[RPA@r2SCAN] Au2InSnSb2 (space group R3m, No. 160) (remark: doubtful: it includes the strain energy of another functional's geometry): formation energy = 0.00 eV per atom
[rSCAN] Hf2CTe (space group R-3m, No. 166) (remark: doubtful: it includes the strain energy of another functional's geometry): formation energy = -0.92 eV per atom